DFT results

With r²SCAN, we obtain for phosgenite-type lead bromocarbonate a mean phonon frequency ⟨ω⟩ for Pb atoms of 60 cm^-1, a mean phonon frequency ⟨ω⟩ for C atoms of 977 cm^-1, a mean phonon frequency ⟨ω⟩ for O atoms of 476 cm^-1 and a mean phonon frequency ⟨ω⟩ for Br atoms of 81 cm^-1.

With HSE06, we obtain for holes in double perovskite Ba2SmSbO6 a (S²σ/τ)_max at T = 300 K of 34 ×10¹⁰ W/(m K² s), a (S²σ/τ)_max at T = 600 K of 60 ×10¹⁰ W/(m K² s) and a (S²σ/τ)_max at T = 900 K of 74 ×10¹⁰ W/(m K² s).

With r²SCAN, we obtain for pyrite-type iron diselenide a frequency of the highest polar LO mode of 339 cm^-1.

With r²SCAN, we obtain for lanthanum calcium oxyborate (Ca4LaO(BO3)3) (Cm, no. 8) a ν of the strongest IR band of 1248 cm^-1, a highest infrared intensity among the vibrational modes of 2971 km/mol, an IR intensity summed over all modes of 13645 km/mol and a frequency of the highest polar LO mode of 1354 cm^-1.

With r²SCAN, we obtain for CaZnZr2N4 (Cmcm, no. 63) (temp. 300 K) a κ_lat (a axis) of 3.8 W m-1 K-1, a lattice thermal conductivity along the b axis of 2.3 W m-1 K-1 and a lattice thermal conductivity κ_l in the c direction of 2.5 W m-1 K-1.

Calculations on YMgGa (P-62m, no. 189) with r2SCAN with spin–orbit coupling (remark: The undoped crystal's own electrons and holes change the coefficient by 10 μV/K or more up to 10²⁰ per cm³ at 300 K, up to 10²¹ at 600 K and up to 10²¹ at 900 K, and the second set's often at heavier doping and lower temperature too. Those values, of which some even have their sign reversed, hang on the overlap, and on giving electrons and holes the same relaxation time. r2SCAN can close a real gap. HSE06 gives these bands no gap) yield an equilibrium electron-hole pair density of the undoped crystal at 300 K of 2.2e+20 cm^-3, an equilibrium electron-hole pair density of the undoped crystal at 600 K of 2.8e+20 cm^-3 and an equilibrium electron-hole pair density of the undoped crystal at 900 K of 3.9e+20 cm^-3.

With r2SCAN with spin–orbit coupling, we obtain for holes in PrAlH6 (R-3m) an absolute Seebeck coefficient S(T = 600 K) at doping level N = 1e+18 cm⁻³ of 690 μV K⁻¹, an absolute Seebeck coefficient S(T = 600 K) at doping level N = 1e+19 cm⁻³ of 492 μV K⁻¹, an absolute Seebeck coefficient S(T = 600 K) at doping level N = 1e+20 cm⁻³ of 298 μV K⁻¹ and an absolute Seebeck coefficient S(T = 600 K) at doping level N = 1e+21 cm⁻³ of 139 μV K⁻¹.

With r²SCAN, we obtain for GeTa2O6 (Cc, no. 9) a mean linear thermal expansivity at 100 K of 0.9 10⁻⁶/K, a mean linear thermal expansivity at 200 K of 2.4 10⁻⁶/K, a mean linear thermal expansivity at 300 K of 3.4 10⁻⁶/K, a mean linear thermal expansivity at 400 K of 4.0 10⁻⁶/K, a mean linear thermal expansivity at 500 K of 4.3 10⁻⁶/K and a mean linear thermal expansivity at 700 K of 4.7 10⁻⁶/K.

Calculations on Rb2MnF5 (P4/mmm, no. 123) with r2SCAN+U yield a √⟨u_c²⟩ of Rb at 298 K of 0.137 Å, a √⟨u_⊥c²⟩ of Rb at 298 K of 0.172 Å, a √⟨u_c²⟩ of Mn at 298 K of 0.088 Å, a √⟨u_⊥c²⟩ of Mn at 298 K of 0.119 Å, a √⟨u_c²⟩ of F at 298 K of 0.154 Å and a √⟨u_⊥c²⟩ of F at 298 K of 0.159 Å.

Calculations on rubidium tetrachlorozincate (Rb2ZnCl4) (Pnma, no. 62) with r2SCAN and r2SCAN+rVV10 yield a low-frequency dielectric constant of 8.4.

With r²SCAN, we obtain for BaSrPdF6 (Aea2, no. 41) an rms displacement of Ba along the a axis at 298 K of 0.095 Å, an RMS atomic displacement (Ba, b axis, 298 K) of 0.095 Å, a √⟨u_c²⟩ of Ba at 298 K of 0.100 Å, an rms displacement of Sr along the a axis at 298 K of 0.094 Å, an RMS atomic displacement (Sr, b axis, 298 K) of 0.094 Å and a √⟨u_c²⟩ of Sr at 298 K of 0.099 Å.

Calculations on SrPdCd2 (Cmcm, no. 63) with r²SCAN yield a free-carrier plasma frequency of 4.6 eV, a ⟨v_F²⟩^(1/2) of 0.58 ×10⁶ m/s, a N(E_F) for both spins of 0.57 per eV per atom, a λ_ep of 0.43, an electron–phonon transport coupling constant λ_tr of 0.41 and a phonon energy at which the cumulative transport electron-phonon coupling reaches half its total of 9.7 meV.